Computed values

Calculations on the reaction H(g) + NH2* → NH* + H2(g) (abstraction by a radical) at a surface Si atom on otherwise hydrogen-covered 4H-SiC(11-20) (a neighbouring C bears H, 1.07 nm² cell) with RPBE//r²SCAN+rVV10 (remark: not checked against measurements) yield an adsorption energy before reaction (negative if bound) of 0.09 eV, a reaction energy (from the separated reactants to the separated products) of 0.01 eV, a reaction energy (from the separated reactants to the adsorbed products, before desorption) of 0.03 eV and a desorption energy of the gaseous product of -0.02 eV. Calculations on a Si atom (in C2H7NSi; bonded to H and N, and to O of the surface) of the adsorbed product of the step O-SiH(NMe2)2* + H → O-SiH(NMe2)* + HNMe2 (earlier: SiH(NMe2)3 binds at O-H and loses NMe2 as HNMe2) on α-cristobalite SiO2(101) with 4.9 single silanols per nm² (coverage 0.61 per nm²) with HSE06 ΔSCF on r²SCAN+rVV10 geometries (remark: its lab check passed, but had no case like this; the product may have lower forms) yield a core-level Si 2p3/2 binding energy (from the vacuum level of the adsorbate-free surface, calibrated to one measured line) of 107.77 eV and a core-level Si 2p3/2 binding-energy shift (relative to the substrate's own line) of -0.92 eV. With scalar-relativistic r²SCAN, we obtain for the isolated neutral Re–Re diatomic system (lowest electronic state found, relative to the separate atoms) (remark: not checked against measurements) an interaction energy (1 Å apart) of 275.9 eV. Calculations on oxygen vacancy (V_O) in amorphous indium gallium zinc oxide with In:Ga:Zn = 1:2:1 (mean over sites) with HISS (remark: a learned potential made the glass; leaves out levels buried in the valence band, so may be too shallow) yield a filled Kohn-Sham defect level relative to the conduction band minimum (charge 0) of -2.35 eV. With DFT-r2SCAN, we obtain for F_O in amorphous In-Ga-Zn-O (In:Ga:Zn = 2:3:1) (at an O site originally bonded to Ga at 1.91 Å, Zn at 1.95 Å, Zn at 1.98 Å, In at 2.20 Å) (remark: a learned potential made the glass; not checked against measurements; one site in one model; the ion has left its site, so it's more like an interstitial near a neutral vacancy; a lower form of another sort isn't counted) a transition level below conduction band (+1/-1) of -0.40 eV. Calculations on Al–N bond cleavage in Al(OH)2(H2O)-NHAl(OH)2(H2O) (AlN cluster model) by acetic acid in aqueous solution (3 further explicit waters, etchant at 1 mol/L, a path on which the metal first binds the new group) with r²SCAN-D4/SMD//B3LYP-D4 (remark: this method missed its lab check; the metal has fewer neighbors than in many solids, so may react far more easily than its film; the metal may hold too few waters; ωB97M-V's barriers on metals are below measured ones; forms with a further bridge, which can be much lower, were left out) yield a Gibbs energy barrier at 25 °C (largest rise from the reactants or any minimum reached first) of 47.5 kJ/mol and a log10 of the Eyring rate per bond in s⁻¹ (25 °C, 1 mol/L of etchant) of 4.5. Calculations on a surface Hf atom (bonded to 4 O, and to F of the adsorbate; 0.8 Å below the adsorbate-free surface's top heavy atom) beside reacted HF (split into F (on Hf) and H (on O)) on bare monoclinic HfO2(001) (coverage 0.95 per nm²) with r²SCAN ΔSCF on r²SCAN+rVV10 geometries (remark: its lab check passed, but had no case like this; the surface is metastable, as it has a lower form; its calibration, in a metal, may not carry over; other products may be lower; less sure for a transition metal in a compound) yield a core-level Hf 4f7/2 binding energy (from the vacuum level of the adsorbate-free surface, calibrated to one measured line) of 22.11 eV. With HSE06-D3(BJ)//r²SCAN+rVV10, we obtain for tricarbonyl(cycloheptatriene)molybdenum adsorbed on a full inhibitor layer of butanal (bound by butanal → C4H8O*; 0.9 per nm²) on amorphous Si3N4 surface with 4.3 NH2 nm⁻² and 4.3 NH nm⁻² (1.16 nm² cell) (remark: not checked against measurements; one patch of a glass that a learned potential made; the slab has a lower form) a molecular adsorption energy (negative if bound) of -1.01 eV. Calculations on tetragonal (P42/nmc) HfO2 with La on 3.12% of the cation sites, Sc on 3.12% of the cation sites and compensating vacancies on 1.56% of the O sites (stress-free, one quasi-random Hf30LaScO63 cell) with r²SCAN+rVV10 (remark: the tetragonal cell is distorted, and is tetragonal only on average) yield a volume per cation site of 33.30 Å³. With binary-encounter-Bethe (BEB) theory on Hartree-Fock orbitals with an ωB97M-V threshold, we obtain for gaseous Au(PH3) (name: (phosphine)gold) (remark: not checked against measurements; Hartree-Fock's electronic state may differ from DFT's) an electron-impact ionization rate coefficient (Maxwellian electrons, kT = 2 eV) of 1.1e-15 m³/s, an electron-impact ionization rate coefficient (Maxwellian electrons, kT = 3 eV) of 5.3e-15 m³/s, an electron-impact ionization rate coefficient (Maxwellian electrons, kT = 5 eV) of 2.3e-14 m³/s and an electron-impact ionization rate coefficient (Maxwellian electrons, kT = 10 eV) of 9.2e-14 m³/s. With transition-state theory on PBE0-D3(BJ), we obtain for the gas-phase reaction TaI5 + H2S → TaI4(SH) + HI (remark: not checked against measurements; the saddle lies below the separated products; the barrier from the reactants' complex may be much higher) a log10 of the rate per molecule in s⁻¹ under 100 Pa of the co-reactant (200 °C) of 1.0, a log10 of the rate per molecule in s⁻¹ under 100 Pa of the co-reactant (300 °C) of 1.2 and a log10 of the rate per molecule in s⁻¹ under 100 Pa of the co-reactant (400 °C) of 1.4. With r²SCAN+rVV10, we obtain for the etch step (*Si)SiI3 + H2O(g) → *SiH + SiI3(OH)(g) (H2O breaking the last Si-Si back bond) on H-terminated Si(111) (one H per surface Si atom) (1.15 nm² cell) (remark: its k-points omit Γ, so the gap may be too wide) a lowest unoccupied level of the slab (after the step, with any gaseous product gone, relative to vacuum) of -3.62 eV. With r²SCAN-D4//ωB97X-D3(BJ), we obtain for gaseous MnCpF (name: (cyclopentadienyl)fluoromanganese) (remark: not checked against measurements) a vertical ionization energy of 8.12 eV, an adiabatic ionization energy of 7.84 eV and a vertical electron affinity of 0.19 eV. With r²SCAN+rVV10, we obtain for XeF2 adsorbed on hydroxylated hexagonal La2O3(0001), with 10.0 OH per nm² (coverage 0.83 per nm², intact) (remark: one of several forms of this termination; the surface is metastable, as it has a lower form; at best metastable, as a reacted form is lower in r2SCAN+rVV10) a shortest bond from adsorbate Xe to surface La of 4.10 Å, a shortest hydrogen bond (O-H···F, from the surface's H to the acceptor) of 2.05 Å and a largest change in Xe-F bond length on adsorption of 0.026 Å. With scalar-relativistic LDA, we obtain for a two-atom system of uncharged N and W in free space (lowest electronic state found, relative to the separate atoms) (remark: not checked against measurements; lacks spin-orbit coupling, which matters here) an interaction energy (1.4 Å apart) of -5.176 eV and an interaction energy (1.5 Å apart) of -7.237 eV. With r²SCAN+rVV10, we obtain for rock salt AlN with B on 2.08% of the cation sites (stress-free, one quasi-random Al47BN48 cell) a mean Bader charge of Al of 2.54 e, a mean Bader charge of B of 2.25 e and a mean Bader charge of N of -2.54 e. Calculations on a double Sc-for-Al substitution, as a pair, at the (21-30)-plane 180° domain wall in wurtzite AlN (an IDB* with a kink every 2½ cells, whose step moves those kinks, charge 0, defect at (0.333, 0.667, 0) and (-0.333, 0.333, 0.5) of the non-polar parent's cell, one defect per 82 Å² of wall) with HSE06 on r²SCAN+rVV10 geometries (remark: not checked against measurements) yield a highest overall climb for the wall to pass the defect (easier direction) of 1.095 eV, a highest overall climb for the wall to pass the defect (harder direction) of 1.095 eV and a barrier for the same area of wall without the defect of 1.011 eV. With ωB97M-V/SMD//B3LYP-D4 with 12 explicit outer waters plus a DLPNO-CCSD(T) correction found without them, we obtain for the aqueous equilibrium [Ga(HO2)2(H2O)4]⁺ + HO2⁻ ⇌ [Ga(HO2)3(H2O)2] + 2 H2O (ligand, in any protonation state: peroxide) (remark: the same calculation in ωB97M-V/SMD missed its lab check; the method's mean absolute error on like measurements is 2.3 log units) a log10 of the binding constant at 25 °C of 4.3. Calculations on the exchange reaction Al(CH3)2Cl(g) + SiH2Cl2(g) → Al(CH3)Cl2(g) + SiH2ClCH3(g) with ωB97M-V//ωB97X-D3(BJ) (remark: not checked against measurements) yield a reaction enthalpy at 298 K of -68.7 kJ/mol, a Gibbs energy of reaction at 100 °C and 1 bar of -68.2 kJ/mol, a Gibbs energy of reaction at 200 °C and 1 bar of -68.3 kJ/mol, a Gibbs energy of reaction at 300 °C and 1 bar of -68.5 kJ/mol and a Gibbs energy of reaction at 400 °C and 1 bar of -68.8 kJ/mol. With DFT-r2SCAN, we obtain for bulk SiGe (F-43m) in which 3.12% of the germanium sites are occupied by boron (impurity density 7.3×10²⁰ cm⁻³) (ordered alloy, periodic array of neutral dopants, at the undoped r2SCAN lattice, no spin-orbit coupling) (remark: not checked against measurements) a shift of the valence band edge on doping (aligned at the host's cores) of 0.059 eV, a spectral weight kept by the valence band edge of 99 %, a share of the valence band edge on B of 1.6 %, a shift of the conduction band edge on doping (aligned at the host's cores) of 0.042 eV, a spectral weight kept by the conduction band edge of 99 % and a share of the conduction band edge on B of 0.4 %. Calculations on the transition state of the gas-phase ligand exchange Cu(iPr-amd) + AlH(CH3)2 → CuH + Al(iPr-amd)(CH3)2 (singlet path, step 2 of 2; iPr-amd: N,N'-diisopropylacetamidinate) with ωB97X-D3(BJ) yield a magnitude of the imaginary frequency of 87 cm-1, a Cu-Al distance (additional bond between the two reactants) of 2.56 Å, a Cu-Al Mayer bond order (additional bond between the two reactants) of 0.21 and a total Hirshfeld charge on the first reactant's atoms of 0.24 e. With PBE0-D3(BJ), we obtain for gaseous WF5(SMe) a shortest W-F distance (centre to ligand) of 1.831 Å, a longest W-F distance (centre to ligand) of 1.862 Å, a W-S distance (centre to ligand) of 2.328 Å, an intrinsic atomic orbital charge on the central W of 2.21 e and a Bader charge on the central W of 3.27 e. With DFT-PBEsol, we obtain for an adsorbed Pt 4-mer on O-modified Ru(0001) (2×2 adlayer, θ = 1/4, hcp threefold sites) (lowest form found, unreacted with the surface) (remark: the same calculation in r2SCAN+rVV10 missed its lab check; a larger cell may hold a lower, longer shape; rests on an intact structure that is metastable against reacting with the surface; the program warned about an electronic state) a binding energy per atom against free atoms (positive if bound) of 5.52 eV. With B2GP-PLYP-D3(BJ)//ωB97X-D3(BJ), we obtain for the gas-phase dissociative electron attachment e⁻ + Ti(vinyl)(OMe)3 → Ti(vinyl)(OMe)2⁻ + OCH3 (remark: not checked against measurements; a ground state's spin is unsure) a thermochemical threshold energy at 0 K of 4.19 eV. With ωB97M-V//ωB97X-D3(BJ), we obtain for the dissociative (e,2e) reaction of gas-phase Si2HCl5 leading to atomic Cl and rearranged SiCl3SiHCl⁺ (parent molecule: pentachlorodisilane) (remark: not checked against measurements) a thermochemical threshold energy at 0 K of 12.07 eV. With r²SCAN ΔSCF on r²SCAN+rVV10 geometries, we obtain for an O atom (bonded to H and S; donating an H bond to O) of intact adsorbed MeSO3H on Mo(110)-(2×1)-O (θ = 1/2, 3-fold hollow sites) (coverage 0.89 per nm²) (remark: not checked against measurements; at best metastable, as a reacted form is lower) a core-level O 1s binding-energy shift (relative to O bonded to H and S in gaseous MeSO3H, after adding the adsorbate-free surface's work function) of -1.96 eV, an initial-state part of the O 1s shift (relative to O bonded to H and S in gaseous MeSO3H, after adding the adsorbate-free surface's work function) of 0.21 eV and a final-state (screening) part of the O 1s shift (relative to O bonded to H and S in gaseous MeSO3H, after adding the adsorbate-free surface's work function) of -2.17 eV. With transition-state theory on optB88-vdW//r²SCAN+rVV10, we obtain for the reaction HfCl4 → HfCl3* + Cl* at a full inhibitor layer of 3-hexyne (bound by hexyne → C6H9* + ½ H2; 3.4 per nm²), less one molecule per cell, on bare W(110) (1.48 nm² cell, gas at 10 Pa) (remark: not checked against measurements; from a constrained structure, not a true saddle; the top may be a constrained point on the way into the layer; with estimated vibrations) a Arrhenius activation energy of the reaction from the adsorbed state (250 °C) of 0.30 eV, a log10 of the rate constant of the reaction from the adsorbed state in s⁻¹ (250 °C) of 9.2, a log10 of the reverse rate constant in s⁻¹ (250 °C) of 1.1 and a log10 of the reaction probability per collision (250 °C) of -2.4. With B2GP-PLYP-D3(BJ)//ωB97X-D3(BJ), we obtain for the gas-phase dissociative ionization e⁻ + NEt → H2CN⁺ (rearranged) + CH3 + 2 e⁻ (parent molecule: ethylnitrene) (remark: not checked against measurements) a thermochemical threshold energy at 0 K of 8.25 eV. With r²SCAN-D4//ωB97X-D3(BJ), we obtain for the silylation channel of the gas-phase ZrF4 + Si2H6 reaction leading to Zr(SiH3)F3 + SiH3F (remark: not checked against measurements) a reaction enthalpy at 298 K of 105.4 kJ/mol. With a collision-limit estimate on ωB97M-V//PBE0-D3(BJ), we obtain for the gas-phase reaction In(NH2) → In + NH2 (remark: not checked against measurements; spin-orbit coupling is treated only roughly) a log10 of an upper bound on the high-pressure rate constant in s⁻¹ (200 °C) of -17.4, a log10 of an upper bound on the high-pressure rate constant in s⁻¹ (300 °C) of -11.6 and a log10 of an upper bound on the high-pressure rate constant in s⁻¹ (400 °C) of -7.6. Calculations on an aluminum-for-gallium substitution adjacent to a nitrogen-for-oxygen substitution in IGZO (P2/m, no. 10) (Ga and Zn ordered in rows, charge +2, spin 1/2, on the O site with 2 Ga and 2 Zn at a mean 1.99 Å, about Cs symmetry, nucleus: Ga with 5 O at 1.87 to 2.17 Å, 4.23 Å from the atom with the most spin, mean of 2 alike) with DFT-HSE06 yield a quadrupole coupling eQVzz/h of ⁶⁹Ga of -10.2 MHz, a field-gradient asymmetry η of 0.74 and a net spin on the atom (in its Voronoi cell) of 0.000 electrons. With LAK + Boltzmann transport with a constant relaxation time, we obtain for the Y-Ni-Sn compound Y2Ni2Sn (Immm, no. 71) (r2SCAN structure, axes a < b < c) (remark: the same calculation in r2SCAN missed its lab check on Hall coefficients for a constant mean free path; a component's sign depends on the scattering that is assumed) an ordinary weak-field Hall coefficient at 295 K (negative if electron-like) (field along a) of -4.21 ×10⁻¹⁰ m³/C, an ordinary weak-field Hall coefficient at 295 K (negative if electron-like) (field along b) of -3.35 ×10⁻¹⁰ m³/C, an ordinary weak-field Hall coefficient at 295 K (negative if electron-like) (field along c) of -0.289 ×10⁻¹⁰ m³/C and an ordinary weak-field Hall coefficient at 295 K (negative if electron-like) (averaged over directions) of -2.62 ×10⁻¹⁰ m³/C.